Computed values

| Crystal | System | Method | Result |
|---|---|---|---|
| gaseous GaCl2(OSiH3) | name: dichloro(siloxo)gallium | ωB97X-D3(BJ) | Ga(center)–Cl(ligand) distance 2.114 angstrom; d(Ga–O) 1.755 angstrom; bond angle ∠(Cl–Ga–Cl) 121 °; smallest Cl–Ga–O bond angle 119 °; maximum Cl-Ga-O angle 120 ° |
| gaseous GaCl2(NMe2) | - | PBE0-D3(BJ) | Ga-Cl bond length (central atom to ligand) 2.119 angstrom; Ga-N bond length (central atom to ligand) 1.785 angstrom; central Ga atomic charge from intrinsic atomic orbitals 0.86 e; Bader charge of the central Ga atom 1.62 e |
| gaseous GaCl3(NMe3) | - | PBE0-D3(BJ) | Ga-Cl bond length (central atom to ligand) 2.154 angstrom; Ga-N bond length (central atom to ligand) 2.059 angstrom; central Ga atomic charge from intrinsic atomic orbitals 0.75 e; Bader charge of the central Ga atom 1.66 e |
| gaseous GaCl2(NEtMe) | name: dichloro(ethylmethylamido)gallium | ωB97X-D3(BJ) | Ga(center)–Cl(ligand) distance 2.125 angstrom; d(Ga–N) 1.793 angstrom; bond angle ∠(Cl–Ga–Cl) 118 °; Cl–Ga–N angle 121 ° |
| gaseous GaCl3(NH3) | name: amminetrichlorogallium | ωB97X-D3(BJ) | Ga(center)–Cl(ligand) distance 2.152 angstrom; d(Ga–N) 2.067 angstrom; bond angle ∠(Cl–Ga–Cl) 117 °; Cl–Ga–N angle 101 ° |
| gaseous GaCl(NMe2)2⁻ | doublet, anion of: chlorobis(dimethylamido)gallium | ωB97X-D3(BJ) | d(Ga–Cl) 2.315 angstrom; Ga(center)–N(ligand) distance 1.912 angstrom; smallest Cl–Ga–N bond angle 104 °; maximum Cl-Ga-N angle 109 °; bond angle ∠(N–Ga–N) 105 ° |
| gaseous GaCl2(NMe3)⁻ | singlet, anion of: dichloro(trimethylamine)gallium | ωB97X-D3(BJ) | Ga(center)–Cl(ligand) distance 2.430 angstrom; d(Ga–N) 2.561 angstrom; bond angle ∠(Cl–Ga–Cl) 99 °; Cl–Ga–N angle 85 ° |
| gaseous GaCl(AsH3)⁺ | doublet, cation of: (arsine)chlorogallium | ωB97X-D3(BJ) | d(Ga–Cl) 2.106 angstrom; d(Ga–As) 2.558 angstrom; As–Ga–Cl angle 106 ° |
| gaseous GaClBr | name: bromochlorogallium | ωB97X-D3(BJ) | d(Ga–Cl) 2.153 angstrom; d(Ga–Br) 2.298 angstrom; Br–Ga–Cl angle 118 ° |
| gaseous GaCl3(PMe3)⁺ | doublet, cation of: trichloro(trimethylphosphine)gallium | ωB97X-D3(BJ) | Ga(center)–Cl(ligand) distance 2.115 angstrom; d(Ga–P) 2.800 angstrom; bond angle ∠(Cl–Ga–Cl) 120 °; Cl–Ga–P angle 88 ° |